Computed values

DFT-LDA run on KLaTi2O6 (space group P4/mmm), Ba_K, site fraction 1/4 finished: substitutional energy = -1.78 eV
GGA-PBEsol run on ordered Zr0.5Ti0.5N (space group Pm), Mo_Ti (site 1 of 3), site fraction 1/6 (remark: doubtful: it includes the strain energy of another functional's geometry) finished: substitutional energy = 2.88 eV
GGA-PBEsol run on CsTlTiF6 (space group P3m1) finished: average electronic part of the relative permittivity = 2.691, directionally averaged long-wavelength refractive index = 1.641, signed birefringence (nε − nω) = -0.086
GGA-PBE run on ordered Mo0.5W0.5S2 (space group C2/m) finished: theoretical min. direct gap = 1.560 eV [measured: Mo0.5W0.5S2 (alloy, P63/mmc): smallest direct gap = 1.86 eV (300 K, A exciton transition energy, exciton binding not added)]